We ran PBEsol+DMFT at 600 K with a fixed double counting on CaFeAs2 (P21/m, #11) (double counting: fixed, kelvin: 600) and found that its magnetic ions' share of the states at the poorer edge of the gap by DMFT, taken as 0 if there is no gap or a wide band sets it is 0.00 %.
When trigonal Ti2C (R-3m, #166) (double counting: fixed, bands: r2scan, kelvin: 600) is calculated with r²SCAN+DMFT at 600 K with a fixed double counting, the magnetic ions' share of the states at the poorer edge of the gap by DMFT, taken as 0 if there is no gap or a wide band sets it is 0.00 %.
We ran PBEsol+DMFT at 600 K on Ti3CrAl2N2 (P63/mmc, #194) (double counting: following, bands: pbesol, kelvin: 600) and found that its magnetic ions' share of the states at the poorer edge of the gap by DMFT, taken as 0 if there is no gap or a wide band sets it is 0.00 %.
We ran r²SCAN+DMFT at 600 K on perovskite LaNiO3 (R-3c, #167) (double counting: following, bands: r2scan, kelvin: 600) and found that its magnetic ions' share of the states at the poorer edge of the gap by DMFT, taken as 0 if there is no gap or a wide band sets it is 0.00 %.